Calculated properties

tetragonal Ag4TiS4 (I-42m, #121) was studied in MACE-MPA-0 (machine-learned potential), where its ΔHf equals -0.45 eV per atom.